First-principles data

We ran DFT-LDA on the polar Pca2₁ phase of Hf0.5Zr0.5O2 with 6.25 cat.% Ga and compensating vacancies on 1.56% of O sites ((111)-oriented film at 0% epitaxial strain, biaxial, one Hf15Zr15Ga2O63 special quasirandom structure, uniform switching in which polar layers become spacers and vice versa) (remark: the same calculation in r2SCAN+rVV10 missed its lab check; real films switch at far lower fields) and found that its Ec (intrinsic, max. path slope, forward) is 7.4 MV/cm and its ideal coercive field from the steepest point of the switching energy profile, backward is 6.5 MV/cm. When w-ZnO:Mg with Mg at 16.7% of cation sites (biaxially strained (-2%) (0001) film, single Zn40Mg8O48 SQS, coherent polarization reversal through the layered hexagonal phase) is calculated with DFT (PBEsol) (remark: the same calculation in r2SCAN+rVV10 missed its lab check; real films switch at far lower fields), the Ec (intrinsic, max. path slope, forward) is 38.3 MV/cm and the ideal coercive field from the steepest point of the switching energy profile, backward is 37.9 MV/cm.